Simulation summary

- tetragonal ZnSnO2 (P4mm): MACE-MPA-0+D3(BJ) (machine-learned potential) volume 17 Å³/atom
- monoclinic InGaY2N4 (Pm): MACE-MPA-0 (machine-learned potential) bulk modulus 100 GPa